Calculated properties

According to r²SCAN, the (011) surface of Ni2Pt9CuZn3Al in Pmmm has a γ_surf of 1.61 J/m2. According to r²SCAN, monoclinic nickel niobium oxide (Ni3Nb7O20) in Cm, #8 (remark: the magnetic order is undecided) has a net magnetization of 0.00 Bohr magnetons per atom.